a-InGaZnO4 (cooled at 3 K/ps) with interstitial H, N = 168 atoms, sample 1 by HISS + transition-state theory with r2SCAN prefactors (remark: a learned potential made the glass; the activation energy is too high, to judge by measurements; corrected for the glass's own relaxation) => log10 of the defect's diffusivity in cm²/s (charge +1, at 100 °C) -20.2, log10 of the defect's diffusivity in cm²/s (charge +1, at 200 °C) -16.2, log10 of the defect's diffusivity in cm²/s (charge +1, at 300 °C) -13.5, log10 of the defect's diffusivity in cm²/s (charge +1, at 400 °C) -11.6